When LaTlSe$_{2}$ [R$\bar{3}$m, #166] (start: r²SCAN) is calculated with G0W0 from r2SCAN, the lowest direct E$_{g}$^QP (G0W0 from r2SCAN) is 2.95 eV and the smallest vertical gap minus band gap by single-shot GW on r2SCAN orbitals is 0.53 eV.
When Al$_{2}$GaAg (01$\bar{1}$2) [R$\bar{3}$m, #166] is calculated with r2SCAN+rVV10, the surface energy γ is 1.0 J m⁻².
When ScLi$_{2}$Cs$_{3}$Cl$_{2}$F$_{6}$ [P$\bar{3}$m1, #164] is calculated with QSGW with the vertex, the quasiparticle band gap from QSGW including vertex corrections is 9.41 eV and the minimum direct band gap from QSGW with vertex corrections is 9.41 eV.
When Ca$_{2}$GeS$_{4}$ [Pnma, #62] is calculated with r2SCAN+rVV10, the bulk modulus B$_{0}$ is 46 GPa.